r²SCAN on HSE06 geometries gives substitutional Fe (FeSi) in elemental silicon (charge 0, spin 2, about Cs symmetry, nucleus: Si with 4 Si at 2.35 to 2.36 Å, 5.94 Å from the atom with the most spin, mean of 2 alike) a net spin on the atom (in its Voronoi cell) of 0.021 electrons.